A (100) slab of BaSrHf2O6 (space group #121) (5.8 Å slab) was studied in PBEsol, where its nearest-neighbor distance averaged over all atoms equals 2.096 Å, its distance between the top and bottom atomic planes of the slab equals 4.700 Å and its separation of the closest pair of atoms equals 1.920 Å.